Computed values

Formula; Symmetry; System; Functional; Surface energy [J/m²]
(112̄0)-oriented ordered In₀.₅Al₀.₅P₀.₅As₀.₅ surface; No. 156; 8.2-Å-thick slab; GGA-PBEsol; 0.66